Relaxed structures from a DFT study of Mn substituting for Ni at the Σ7 (321)[-111] symmetric tilt grain boundary in CsCl-type NiAl

They can include metastable forms and reference structures, such as a clean host or a free molecule. Learned potentials proposed many of the starting structures, and made any amorphous part.

A periodic cell (Al102MnNi101, net moment 3.7 μB), relaxed in r2SCAN with the first 30 atoms held:
204
Lattice="8.267 -6.1864 0 6.6136 6.1864 0 0 0 26.4882" pbc="T T T"
Ni 4.889 -1.065 0.619
Ni 9.85 -1.065 0.619
Al 2.415 -1.02 0.623
Al 7.375 -1.02 0.623
Al 12.336 -1.02 0.623
Ni 6.543 5.121 0.619
Al 7.396 -4.945 1.087
Al 4.09 1.241 1.087
Al 9.05 1.241 1.087
Ni 1.607 1.285 1.193
Ni 6.567 1.285 1.193
Ni 11.527 1.285 1.193
Al 2.444 1.019 24.663
Al 7.404 1.019 24.663
Al 12.364 1.019 24.663
Ni 3.351 -1.249 24.97
Al 5.839 -1.201 24.968
Ni 8.311 -1.249 24.97
Al 10.8 -1.201 24.968
Ni 13.272 -1.249 24.97
Al 7.493 4.985 24.968
Ni 8.145 -5.233 25.117
Ni 4.839 0.953 25.117
Ni 9.799 0.953 25.117
Ni 6.596 -3.211 26.038
Al 9.125 -3.242 26.006
Al 5.818 2.944 26.006
Al 10.779 2.944 26.006
Ni 3.29 2.975 26.038
Ni 8.25 2.975 26.038
Ni 6.43 -2.784 2.068
Ni 11.391 -2.784 2.07
Al 3.994 -2.747 2.134
Al 8.955 -2.747 2.137
Al 5.648 3.439 2.136
Ni 8.083 3.402 2.066
Al 0.766 -0.507 2.794
Ni 3.262 -0.473 2.775
Al 5.726 -0.505 2.795
Ni 8.222 -0.473 2.773
Al 10.687 -0.507 2.797
Ni 13.183 -0.476 2.776
Ni 8.141 -4.519 3.524
Ni 4.836 1.67 3.527
Ni 9.797 1.668 3.523
Al 2.368 1.668 3.555
Al 7.328 1.667 3.553
Al 12.288 1.666 3.553
Al 7.342 -2.294 4.316
Al 12.303 -2.295 4.32
Al 8.996 3.891 4.313
Ni 4.877 -2.301 4.354
Ni 9.837 -2.301 4.363
Ni 6.535 3.883 4.355
Ni 1.573 -0.094 5.066
Al 4.05 -0.087 5.088
Ni 6.532 -0.088 5.07
Al 9.008 -0.088 5.084
Ni 11.493 -0.091 5.072
Al 13.969 -0.091 5.088
Al 8.997 -4.084 5.848
Ni 6.522 -4.071 5.855
Ni 3.217 2.12 5.858
Al 5.693 2.109 5.859
Ni 8.176 2.121 5.852
Al 10.653 2.107 5.851
Ni 3.242 -1.878 6.6
Al 5.715 -1.858 6.622
Ni 8.207 -1.876 6.606
Al 10.679 -1.854 6.64
Ni 4.893 4.317 6.611
Al 7.367 4.327 6.634
Al 2.366 0.34 7.338
Al 7.328 0.35 7.345
Al 12.284 0.345 7.348
Ni 8.139 -5.854 7.392
Ni 4.834 0.334 7.394
Ni 9.788 0.344 7.376
Al 7.351 -3.637 8.144
Al 4.047 2.554 8.142
Al 9.001 2.555 8.143
Ni 4.872 -3.592 8.177
Ni 9.826 -3.61 8.155
Ni 6.522 2.595 8.188
Ni 6.601 -1.44 8.884
Ni 11.56 -1.428 8.949
Ni 8.255 4.755 8.916
Al 4.085 -1.41 8.958
Al 9.054 -1.405 8.954
Al 5.741 4.788 8.97
Al 8.96 -5.457 9.625
Al 5.659 0.715 9.626
Al 10.61 0.748 9.601
Ni 3.119 0.752 9.586
Ni 8.084 0.758 9.605
Ni 13.032 0.774 9.598
Ni 8.229 -3.145 10.409
Al 10.713 -3.144 10.422
Ni 4.93 3.016 10.406
Ni 9.872 3.018 10.414
Al 5.73 -3.071 10.483
Al 7.397 3.109 10.475
Al 2.515 -1.027 11.418
Al 7.422 -1.02 11.365
Al 12.443 -1.033 11.416
Ni 10 -1.017 11.463
Al 7.37 -4.976 11.713
Ni 1.591 1.241 11.726
Al 4.077 1.188 11.713
Ni 6.559 1.245 11.727
Al 9.031 1.177 11.732
Ni 11.494 1.212 11.724
Ni 6.722 5.23 11.808
Ni 5.062 -0.956 11.915
Ni 11.564 -2.981 12.735
Al 9.056 -2.896 12.723
Al 4.096 -2.952 12.759
Ni 6.639 -2.952 12.79
Al 5.74 3.248 12.753
Ni 8.271 3.208 12.78
Ni 8.321 -5.135 13.839
Al 2.543 1.035 13.856
Al 7.484 1.031 13.873
Ni 5.018 1.076 13.864
Ni 9.968 1.122 13.875
Al 12.456 1.068 13.87
Al 10.774 -1.173 14.113
Al 5.828 -1.232 14.339
Al 7.464 4.954 14.295
Ni 3.346 -1.269 14.424
Ni 13.243 -1.26 14.418
Ni 8.332 -1.275 14.532
Al 9.189 -3.488 15.328
Ni 6.764 -3.394 15.327
Ni 8.428 2.835 15.308
Ni 3.447 2.851 15.302
Al 5.906 2.763 15.373
Al 10.874 2.77 15.392
Ni 11.581 0.444 16.005
Ni 1.684 0.457 15.995
Al 4.175 0.524 16.033
Ni 6.623 0.494 16.03
Al 14.104 0.52 16.033
Al 9.103 0.607 16.039
Mn 10.074 -1.638 16.703
Al 2.589 -1.652 16.807
Ni 5.055 -1.654 16.789
Al 7.486 -1.655 16.826
Al 12.6 -1.655 16.81
Ni 6.756 4.531 16.759
Al 5.878 -3.884 17.572
Ni 8.359 -3.851 17.598
Al 2.581 2.249 17.562
Ni 5.043 2.298 17.606
Al 7.528 2.312 17.571
Ni 9.997 2.332 17.621
Al 0.915 0.095 18.333
Ni 3.397 0.087 18.323
Al 5.872 0.096 18.35
Ni 8.369 0.082 18.309
Ni 13.338 0.113 18.327
Al 10.854 0.141 18.372
Al 4.223 -2.097 19.122
Ni 6.692 -2.115 19.129
Al 9.169 -2.106 19.15
Ni 11.64 -2.11 19.067
Al 5.881 4.085 19.108
Ni 8.355 4.076 19.114
Al 7.514 -4.322 19.888
Ni 9.982 -4.314 19.859
Al 4.203 1.865 19.882
Ni 6.68 1.878 19.858
Al 9.161 1.866 19.89
Ni 11.64 1.893 19.872
Al 2.593 -0.343 20.597
Al 7.552 -0.338 20.6
Al 12.515 -0.346 20.593
Ni 6.742 5.853 20.644
Ni 5.088 -0.331 20.655
Ni 10.046 -0.326 20.659
Al 10.833 -2.551 21.391
Al 5.871 -2.548 21.41
Ni 5.039 3.6 21.43
Al 7.522 3.635 21.397
Ni 10.006 3.599 21.447
Ni 8.352 -2.588 21.452
Ni 6.615 -4.754 22.162
Al 9.136 -4.787 22.217
Ni 3.308 1.437 22.155
Al 5.829 1.406 22.214
Ni 8.269 1.435 22.163
Al 10.79 1.404 22.222
Ni 1.838 -0.774 22.845
Ni 11.758 -0.775 22.844
Ni 6.798 -0.769 22.85
Al 4.26 -0.714 22.884
Al 9.221 -0.718 22.884
Al 5.913 5.464 22.878
Al 7.48 -3.128 23.735
Ni 4.994 -3.026 23.665
Ni 9.957 -3.025 23.658
Al 4.174 3.062 23.729
Al 9.132 3.062 23.734
Ni 6.648 3.161 23.659

A periodic cell (Al102MnNi101, net moment 3.6 μB), relaxed in r2SCAN with the first 30 atoms held:
204
Lattice="8.267 -6.1864 0 6.6136 6.1864 0 0 0 26.4882" pbc="T T T"
Ni 4.889 -1.065 0.619
Ni 9.85 -1.065 0.619
Al 2.415 -1.02 0.623
Al 7.375 -1.02 0.623
Al 12.336 -1.02 0.623
Ni 6.543 5.121 0.619
Al 7.396 -4.945 1.087
Al 4.09 1.241 1.087
Al 9.05 1.241 1.087
Ni 1.607 1.285 1.193
Ni 6.567 1.285 1.193
Ni 11.527 1.285 1.193
Al 2.444 1.019 24.663
Al 7.404 1.019 24.663
Al 12.364 1.019 24.663
Ni 3.351 -1.249 24.97
Al 5.839 -1.201 24.968
Ni 8.311 -1.249 24.97
Al 10.8 -1.201 24.968
Ni 13.272 -1.249 24.97
Al 7.493 4.985 24.968
Ni 8.145 -5.233 25.117
Ni 4.839 0.953 25.117
Ni 9.799 0.953 25.117
Ni 6.596 -3.211 26.038
Al 9.125 -3.242 26.006
Al 5.818 2.944 26.006
Al 10.779 2.944 26.006
Ni 3.29 2.975 26.038
Ni 8.25 2.975 26.038
Ni 6.433 -2.782 2.068
Ni 11.394 -2.784 2.064
Al 3.998 -2.745 2.136
Al 8.958 -2.747 2.132
Al 5.652 3.44 2.134
Ni 8.088 3.403 2.068
Al 0.771 -0.505 2.795
Ni 3.266 -0.473 2.771
Al 5.732 -0.505 2.794
Ni 8.227 -0.474 2.773
Al 10.692 -0.506 2.791
Ni 13.187 -0.472 2.773
Ni 8.15 -4.516 3.524
Al 2.375 1.668 3.548
Ni 4.844 1.669 3.521
Ni 9.802 1.668 3.519
Al 12.295 1.669 3.548
Al 7.336 1.669 3.552
Al 7.352 -2.291 4.311
Ni 9.85 -2.302 4.345
Al 12.311 -2.293 4.309
Al 9.003 3.893 4.315
Ni 4.885 -2.299 4.358
Ni 6.535 3.889 4.356
Ni 1.582 -0.086 5.069
Al 4.058 -0.088 5.078
Ni 6.545 -0.089 5.068
Al 9.021 -0.088 5.083
Ni 11.504 -0.088 5.059
Al 13.982 -0.085 5.086
Ni 6.538 -4.063 5.843
Ni 3.227 2.119 5.845
Al 5.707 2.108 5.847
Al 10.663 2.105 5.841
Al 9.014 -4.075 5.853
Ni 8.19 2.116 5.854
Ni 3.265 -1.873 6.604
Al 5.735 -1.851 6.636
Ni 8.21 -1.867 6.595
Al 10.685 -1.859 6.614
Ni 4.909 4.308 6.599
Al 7.385 4.33 6.619
Al 7.343 0.345 7.343
Al 12.31 0.347 7.325
Al 2.387 0.352 7.345
Ni 8.169 -5.848 7.393
Ni 4.845 0.347 7.365
Ni 9.814 0.337 7.387
Ni 4.885 -3.612 8.144
Al 7.373 -3.629 8.12
Al 4.064 2.554 8.137
Al 9.028 2.552 8.139
Ni 9.853 -3.592 8.182
Ni 6.548 2.591 8.175
Al 4.115 -1.405 8.943
Al 9.06 -1.4 8.935
Ni 11.591 -1.43 8.863
Ni 8.277 4.748 8.878
Al 5.763 4.773 8.947
Ni 6.625 -1.426 8.956
Al 8.994 -5.476 9.641
Al 10.645 0.723 9.624
Ni 3.153 0.771 9.604
Al 5.678 0.757 9.582
Ni 8.109 0.781 9.594
Ni 13.074 0.77 9.575
Al 5.774 -3.157 10.407
Ni 8.239 -3.191 10.377
Ni 4.918 3.014 10.436
Ni 9.907 3.036 10.411
Al 10.702 -3.028 10.469
Al 7.416 3.11 10.475
Al 2.479 -1.019 11.338
Ni 5.068 -1.03 11.342
Al 12.462 -0.98 11.316
Al 7.532 -1.036 11.419
Al 7.399 -4.982 11.726
Al 4.112 1.127 11.733
Ni 6.567 1.191 11.707
Al 9.068 1.188 11.725
Ni 1.646 1.281 11.744
Ni 11.531 1.266 11.738
Ni 6.761 5.258 11.937
Ni 10.155 -0.95 12.147
Al 4.136 -2.854 12.733
Al 5.895 3.223 12.747
Al 8.99 -2.95 12.75
Ni 6.583 -2.949 12.752
Ni 8.354 3.236 12.797
Mn 11.636 -2.949 12.934
Ni 8.336 -5.135 13.874
Al 2.535 0.939 13.896
Al 7.507 1.047 13.864
Al 12.458 1.012 13.868
Ni 5.018 1.133 13.89
Ni 9.984 1.127 13.884
Al 5.805 -1.203 14.301
Ni 8.275 -1.281 14.405
Ni 13.253 -1.316 14.41
Al 7.482 4.935 14.372
Ni 3.346 -1.297 14.533
Al 10.75 -1.16 14.518
Ni 6.799 -3.392 15.29
Ni 8.424 2.783 15.344
Al 9.239 -3.436 15.376
Ni 3.454 2.784 15.375
Al 5.898 2.773 15.404
Al 10.88 2.774 15.381
Ni 6.648 0.494 16.011
Al 14.107 0.511 16.046
Ni 1.687 0.479 16.065
Al 4.189 0.514 16.063
Al 9.139 0.517 16.058
Ni 11.621 0.538 16.062
Al 2.576 -1.667 16.839
Ni 5.075 -1.654 16.78
Al 7.536 -1.657 16.791
Ni 10.018 -1.673 16.836
Al 12.499 -1.644 16.818
Ni 6.725 4.523 16.802
Al 5.88 -3.867 17.57
Ni 8.341 -3.874 17.61
Al 2.556 2.296 17.605
Ni 5.022 2.317 17.63
Al 7.519 2.296 17.581
Ni 9.991 2.308 17.621
Ni 3.375 0.098 18.335
Al 5.861 0.096 18.34
Ni 8.335 0.09 18.327
Ni 13.294 0.11 18.323
Al 0.893 0.095 18.36
Al 10.817 0.098 18.356
Al 4.215 -2.099 19.114
Ni 6.689 -2.11 19.102
Al 9.166 -2.104 19.132
Ni 11.647 -2.111 19.124
Al 5.865 4.091 19.121
Ni 8.342 4.067 19.118
Al 7.499 -4.321 19.889
Ni 9.968 -4.312 19.883
Al 4.19 1.861 19.899
Ni 6.658 1.878 19.859
Al 9.15 1.858 19.891
Ni 11.623 1.884 19.863
Al 2.582 -0.348 20.605
Ni 5.075 -0.334 20.649
Al 7.541 -0.345 20.6
Al 12.504 -0.339 20.601
Ni 10.039 -0.334 20.66
Ni 6.728 5.856 20.657
Ni 8.346 -2.593 21.449
Al 10.823 -2.552 21.407
Al 5.865 -2.55 21.397
Ni 5.036 3.6 21.443
Al 7.515 3.633 21.401
Ni 9.999 3.594 21.44
Ni 6.609 -4.751 22.164
Al 9.128 -4.789 22.228
Ni 3.301 1.431 22.17
Al 5.822 1.4 22.218
Ni 8.261 1.432 22.162
Al 10.783 1.402 22.22
Ni 6.795 -0.776 22.849
Ni 11.755 -0.772 22.849
Ni 1.836 -0.779 22.851
Al 4.257 -0.724 22.881
Al 9.215 -0.72 22.885
Al 5.909 5.465 22.884
Al 7.477 -3.124 23.735
Ni 4.994 -3.027 23.66
Ni 9.952 -3.028 23.666
Al 4.172 3.062 23.734
Al 9.132 3.06 23.732
Ni 6.647 3.159 23.663

A periodic cell (Al102MnNi101, net moment 3 μB), relaxed in r2SCAN with the first 30 atoms held:
204
Lattice="8.267 -6.1864 0 6.6136 6.1864 0 0 0 26.4882" pbc="T T T"
Ni 4.889 -1.065 0.619
Ni 9.85 -1.065 0.619
Al 2.415 -1.02 0.623
Al 7.375 -1.02 0.623
Al 12.336 -1.02 0.623
Ni 6.543 5.121 0.619
Al 7.396 -4.945 1.087
Al 4.09 1.241 1.087
Al 9.05 1.241 1.087
Ni 1.607 1.285 1.193
Ni 6.567 1.285 1.193
Ni 11.527 1.285 1.193
Al 2.444 1.019 24.663
Al 7.404 1.019 24.663
Al 12.364 1.019 24.663
Ni 3.351 -1.249 24.97
Al 5.839 -1.201 24.968
Ni 8.311 -1.249 24.97
Al 10.8 -1.201 24.968
Ni 13.272 -1.249 24.97
Al 7.493 4.985 24.968
Ni 8.145 -5.233 25.117
Ni 4.839 0.953 25.117
Ni 9.799 0.953 25.117
Ni 6.596 -3.211 26.038
Al 9.125 -3.242 26.006
Al 5.818 2.944 26.006
Al 10.779 2.944 26.006
Ni 3.29 2.975 26.038
Ni 8.25 2.975 26.038
Ni 6.428 -2.784 2.064
Ni 11.39 -2.786 2.07
Al 3.992 -2.747 2.136
Al 8.953 -2.747 2.133
Al 5.647 3.439 2.139
Ni 8.082 3.403 2.072
Al 0.766 -0.508 2.798
Ni 3.261 -0.475 2.778
Al 5.725 -0.506 2.795
Ni 8.221 -0.473 2.772
Al 10.684 -0.505 2.793
Ni 13.18 -0.473 2.77
Ni 8.141 -4.518 3.521
Ni 4.832 1.666 3.527
Ni 9.793 1.67 3.526
Al 12.285 1.668 3.55
Al 2.366 1.667 3.558
Al 7.325 1.667 3.556
Al 7.339 -2.293 4.311
Al 12.298 -2.297 4.318
Al 8.993 3.894 4.322
Ni 4.88 -2.302 4.355
Ni 9.831 -2.298 4.353
Ni 6.527 3.882 4.366
Ni 1.566 -0.09 5.079
Al 4.044 -0.089 5.095
Ni 6.526 -0.091 5.07
Al 9.002 -0.085 5.087
Ni 11.481 -0.087 5.063
Al 13.959 -0.091 5.073
Ni 6.515 -4.064 5.847
Al 8.996 -4.076 5.852
Ni 3.21 2.116 5.867
Al 5.685 2.1 5.855
Ni 8.172 2.122 5.86
Al 10.647 2.113 5.858
Ni 3.232 -1.867 6.615
Al 5.707 -1.859 6.634
Ni 8.196 -1.875 6.598
Al 10.669 -1.858 6.62
Ni 4.895 4.308 6.606
Al 7.368 4.332 6.649
Ni 8.113 -5.844 7.345
Al 7.321 0.342 7.343
Al 12.276 0.35 7.332
Al 2.359 0.345 7.359
Ni 4.824 0.33 7.412
Ni 9.789 0.338 7.39
Al 7.34 -3.624 8.136
Al 9 2.559 8.137
Ni 4.865 -3.598 8.191
Ni 9.839 -3.586 8.186
Al 4.046 2.545 8.157
Ni 6.516 2.572 8.164
Ni 6.602 -1.431 8.916
Al 9.037 -1.412 8.95
Ni 11.56 -1.44 8.874
Al 5.74 4.775 8.947
Al 4.082 -1.407 8.961
Ni 8.254 4.768 8.984
Al 8.906 -5.423 9.539
Al 5.658 0.722 9.644
Al 10.61 0.696 9.632
Ni 3.091 0.784 9.636
Ni 8.087 0.76 9.592
Ni 13.018 0.763 9.584
Ni 8.222 -3.173 10.422
Ni 4.941 3.04 10.433
Al 7.417 3.029 10.429
Ni 9.895 2.965 10.39
Al 5.739 -3.056 10.497
Al 10.703 -3.037 10.489
Al 2.616 -1.122 11.415
Al 7.486 -1.022 11.404
Al 12.39 -1.025 11.363
Ni 6.723 5.176 11.388
Al 7.32 -5.017 11.724
Mn 1.553 1.101 11.75
Al 9.039 1.189 11.738
Ni 11.52 1.234 11.732
Ni 6.57 1.252 11.75
Al 4.11 1.187 11.755
Ni 10.037 -0.942 11.94
Ni 5.137 -0.951 11.969
Al 5.775 3.317 12.746
Al 4.109 -2.968 12.771
Ni 6.641 -2.98 12.814
Ni 11.608 -2.96 12.798
Al 9.062 -2.918 12.77
Ni 8.259 3.22 12.77
Ni 8.334 -5.045 13.866
Al 7.516 1.035 13.881
Al 12.457 1.039 13.894
Al 2.593 1.084 13.932
Ni 5.063 1.097 13.892
Ni 9.997 1.061 13.883
Al 7.481 5.018 14.255
Ni 3.346 -1.272 14.4
Al 5.837 -1.232 14.365
Al 10.805 -1.234 14.357
Ni 8.326 -1.263 14.459
Ni 13.28 -1.268 14.508
Ni 6.791 -3.379 15.346
Ni 8.454 2.82 15.298
Al 9.235 -3.408 15.403
Ni 3.503 2.809 15.355
Al 5.942 2.779 15.377
Al 10.885 2.763 15.395
Ni 1.695 0.494 16.035
Ni 6.672 0.496 16.037
Ni 11.62 0.489 16.05
Al 4.205 0.514 16.056
Al 9.159 0.53 16.057
Al 14.116 0.529 16.052
Ni 5.093 -1.661 16.794
Ni 10.053 -1.652 16.793
Al 2.599 -1.647 16.795
Al 7.558 -1.648 16.818
Al 12.52 -1.65 16.836
Ni 6.752 4.543 16.765
Al 5.885 -3.88 17.582
Ni 8.352 -3.872 17.622
Al 2.583 2.304 17.581
Ni 5.052 2.314 17.613
Al 7.544 2.317 17.562
Ni 10.005 2.32 17.617
Al 0.916 0.098 18.345
Ni 3.399 0.094 18.329
Al 5.876 0.099 18.347
Ni 8.35 0.108 18.324
Ni 13.312 0.107 18.331
Al 10.832 0.103 18.355
Al 4.227 -2.098 19.117
Ni 6.705 -2.11 19.118
Al 9.188 -2.094 19.117
Ni 11.663 -2.108 19.12
Al 5.884 4.093 19.108
Ni 8.359 4.078 19.103
Al 7.511 -4.321 19.894
Ni 9.981 -4.303 19.862
Al 4.205 1.866 19.887
Ni 6.675 1.889 19.853
Al 9.164 1.868 19.888
Ni 11.636 1.885 19.869
Al 2.592 -0.342 20.598
Al 7.553 -0.337 20.598
Al 12.514 -0.34 20.602
Ni 6.74 5.856 20.648
Ni 5.085 -0.33 20.651
Ni 10.045 -0.328 20.654
Ni 8.352 -2.585 21.442
Al 5.872 -2.548 21.403
Al 10.831 -2.549 21.401
Ni 5.048 3.6 21.44
Al 7.527 3.638 21.395
Ni 10.008 3.598 21.445
Ni 6.615 -4.751 22.166
Al 9.137 -4.784 22.218
Ni 3.309 1.435 22.16
Al 5.831 1.405 22.214
Ni 8.27 1.437 22.16
Al 10.79 1.402 22.221
Ni 1.84 -0.775 22.847
Ni 6.799 -0.77 22.847
Ni 11.761 -0.775 22.85
Al 4.262 -0.717 22.883
Al 9.221 -0.718 22.884
Al 5.916 5.467 22.881
Al 7.482 -3.124 23.733
Ni 4.996 -3.026 23.662
Ni 9.958 -3.026 23.661
Al 4.176 3.061 23.731
Al 9.135 3.061 23.733
Ni 6.651 3.161 23.659

A slab (Al102MnNi101, net moment 4 μB), relaxed in r2SCAN with the first 30 atoms held:
204
Lattice="8.267 -6.1864 0 6.6136 6.1864 0 0 0 38.38" pbc="T T F"
Al 2.469 1.008 17.353
Al 7.429 1.008 17.353
Al 12.389 1.008 17.353
Ni 3.372 -1.266 17.664
Ni 8.333 -1.266 17.664
Ni 13.293 -1.266 17.664
Al 5.861 -1.213 17.665
Al 10.822 -1.213 17.665
Al 7.515 4.973 17.665
Ni 8.164 -5.253 17.869
Ni 4.858 0.933 17.869
Ni 9.818 0.933 17.869
Al 9.157 -3.253 18.703
Ni 6.627 -3.219 18.742
Al 5.85 2.933 18.703
Al 10.81 2.933 18.703
Ni 3.32 2.967 18.742
Ni 8.281 2.967 18.742
Ni 4.914 -1.077 19.807
Ni 9.875 -1.077 19.807
Al 2.439 -1.022 19.806
Al 7.399 -1.022 19.806
Al 12.36 -1.022 19.806
Ni 6.568 5.109 19.807
Al 7.417 -4.951 20.29
Al 4.11 1.235 20.29
Al 9.071 1.235 20.29
Ni 1.628 1.28 20.394
Ni 6.588 1.28 20.394
Ni 11.548 1.28 20.394
Mn 4.876 0.971 6.193
Al 2.332 0.953 6.445
Al 12.432 0.934 6.488
Al 7.557 0.952 6.463
Ni 8.207 -5.308 6.665
Ni 9.964 0.88 6.662
Al 5.926 -1.277 7.138
Al 10.841 -1.274 7.116
Al 7.523 4.926 7.129
Ni 8.372 -1.169 7.326
Ni 13.308 -1.199 7.313
Ni 3.429 -1.114 7.256
Al 9.161 -3.421 7.838
Al 10.834 2.784 7.816
Ni 3.442 2.74 7.874
Al 5.912 2.766 7.873
Ni 8.394 2.768 7.95
Ni 6.722 -3.435 7.96
Al 4.224 0.553 8.749
Ni 6.687 0.547 8.786
Al 9.17 0.543 8.801
Ni 11.641 0.545 8.785
Al 14.126 0.524 8.812
Ni 1.729 0.554 8.78
Al 2.581 -1.67 9.463
Ni 5.061 -1.695 9.452
Al 7.533 -1.682 9.498
Ni 10.018 -1.706 9.47
Al 12.488 -1.695 9.482
Ni 6.72 4.478 9.482
Al 5.893 -3.877 10.242
Al 2.593 2.306 10.22
Al 7.554 2.303 10.246
Ni 8.391 -3.881 10.269
Ni 5.086 2.295 10.258
Ni 10.048 2.316 10.258
Al 0.913 0.08 11.035
Ni 3.395 0.083 11.013
Al 5.872 0.077 11.031
Ni 8.351 0.078 11.044
Al 10.829 0.08 11.034
Ni 13.301 0.073 11.037
Al 4.23 -2.112 11.794
Ni 6.707 -2.132 11.784
Al 9.19 -2.118 11.803
Ni 11.665 -2.135 11.765
Al 5.881 4.066 11.801
Ni 8.362 4.061 11.77
Ni 10 -4.316 12.543
Ni 11.652 1.873 12.543
Al 7.526 -4.333 12.557
Al 4.22 1.854 12.552
Ni 6.693 1.866 12.552
Al 9.181 1.861 12.557
Al 2.594 -0.358 13.284
Al 7.552 -0.362 13.296
Al 12.509 -0.363 13.291
Ni 5.081 -0.339 13.332
Ni 10.033 -0.333 13.329
Ni 6.732 5.848 13.335
Al 5.883 -2.559 14.081
Ni 8.363 -2.604 14.133
Al 10.844 -2.557 14.076
Ni 5.058 3.582 14.126
Al 7.539 3.629 14.077
Ni 10.017 3.588 14.125
Ni 6.634 -4.762 14.834
Ni 3.326 1.427 14.832
Ni 8.286 1.427 14.839
Al 9.156 -4.797 14.897
Al 5.847 1.389 14.9
Al 10.809 1.391 14.896
Ni 1.855 -0.791 15.538
Ni 6.814 -0.792 15.542
Ni 11.773 -0.79 15.54
Al 4.276 -0.729 15.574
Al 9.238 -0.73 15.574
Al 5.93 5.456 15.575
Ni 5.026 -3.038 16.347
Ni 9.986 -3.038 16.345
Ni 6.68 3.148 16.347
Al 7.508 -3.151 16.429
Al 4.2 3.038 16.427
Al 9.162 3.038 16.428
Al 4.008 -2.751 21.327
Ni 6.446 -2.78 21.259
Al 8.968 -2.75 21.327
Ni 11.406 -2.78 21.26
Al 5.662 3.436 21.327
Ni 8.1 3.406 21.26
Al 0.785 -0.502 21.992
Ni 3.281 -0.479 21.967
Al 5.745 -0.502 21.992
Ni 8.241 -0.479 21.967
Al 10.705 -0.502 21.992
Ni 13.201 -0.479 21.967
Ni 8.153 -4.515 22.727
Ni 4.846 1.671 22.727
Ni 9.806 1.671 22.727
Al 2.381 1.668 22.752
Al 7.342 1.668 22.752
Al 12.302 1.669 22.752
Ni 4.891 -2.286 23.543
Al 7.354 -2.288 23.515
Ni 9.851 -2.286 23.543
Al 12.314 -2.288 23.515
Ni 6.544 3.9 23.543
Al 9.007 3.899 23.516
Ni 1.59 -0.088 24.286
Al 4.061 -0.08 24.293
Ni 6.55 -0.087 24.286
Al 9.021 -0.08 24.293
Ni 11.51 -0.087 24.286
Al 13.981 -0.08 24.293
Al 9 -4.068 25.035
Al 5.693 2.118 25.035
Al 10.653 2.118 25.035
Ni 6.523 -4.063 25.052
Ni 3.216 2.123 25.052
Ni 8.176 2.123 25.052
Ni 3.231 -1.849 25.814
Al 5.712 -1.846 25.832
Ni 8.191 -1.849 25.814
Al 10.672 -1.846 25.832
Ni 4.885 4.337 25.814
Al 7.365 4.34 25.832
Ni 8.176 -5.825 26.602
Al 2.396 0.36 26.588
Ni 4.869 0.362 26.602
Al 7.356 0.36 26.588
Ni 9.829 0.362 26.602
Al 12.316 0.36 26.588
Ni 4.846 -3.622 27.323
Al 7.336 -3.621 27.339
Ni 9.806 -3.622 27.323
Al 4.03 2.565 27.339
Ni 6.499 2.565 27.323
Al 8.99 2.565 27.339
Al 4.061 -1.401 28.136
Ni 6.554 -1.397 28.135
Al 9.021 -1.401 28.136
Ni 11.514 -1.397 28.135
Al 5.715 4.785 28.136
Ni 8.207 4.789 28.135
Al 9.004 -5.382 28.884
Ni 3.228 0.773 28.905
Al 5.697 0.805 28.884
Ni 8.189 0.773 28.905
Al 10.658 0.805 28.884
Ni 13.149 0.773 28.905
Al 5.677 -3.171 29.576
Ni 8.15 -3.157 29.598
Al 10.637 -3.171 29.576
Ni 4.844 3.03 29.598
Al 7.331 3.016 29.576
Ni 9.804 3.03 29.598
Ni 4.91 -0.939 30.438
Ni 9.87 -0.939 30.438
Ni 6.563 5.247 30.438
Al 2.399 -0.943 30.556
Al 7.359 -0.943 30.556
Al 12.319 -0.943 30.556
Ni 1.573 1.298 31.058
Ni 6.533 1.298 31.058
Ni 11.493 1.298 31.058
Al 7.365 -4.97 31.259
Al 4.058 1.216 31.259
Al 9.018 1.216 31.259
Ni 6.456 -2.831 31.721
Ni 11.416 -2.831 31.721
Ni 8.109 3.356 31.721
Al 4.021 -2.768 31.887
Al 8.982 -2.768 31.887
Al 5.675 3.419 31.887
